DFT results

[DFT (LDA)] (001) C54 TiSi2 surface (space group Fddd, No. 70), slab thickness = 8.4 Å: workfunction = 4.0 eV; vs measured: TiSi2 (Fddd): work function 4 eV
[DFT-r2SCAN] ZrVSe2Te2 (space group Pm, No. 6), two-dimensional (2D) nanosheet, 2-layer slab (remark: doubtful): workfunction = 5.1 eV
[DFT-PBEsol] VSe2, Nb substituting for vanadium in a sheet, biaxial strain ε_∥ = +1.5%, Nb doping level 14.3% (remark: not the ground state): workfunction = 5.0 eV
[DFT-PBEsol] (001) B20 PtAl surface, slab thickness = 7.3 Å: workfunction = 4.6 eV
[DFT-r2SCAN] (10-10) NiAs-type SnCu surface, slab thickness = 10.6 Å: workfunction = 4.5 eV
[rev-vdW-DF2] ScGeBiTe4 (space group R3m, No. 160), two-dimensional (2D) nanosheet, 2-layer slab (remark: doubtful): workfunction = 6.0 eV
[DFT-r2SCAN] (010) Ag2CuAl surface (space group Cm, No. 8), slab thickness = 8.9 Å: workfunction = 4.0 eV
[rVV10] (001) face-centered cubic Pd surface, slab thickness = 21.3 Å: workfunction = 5.4 eV; vs measured: Pd (Fm-3m): work function 5.22 eV (polycrystal, photoelectric effect)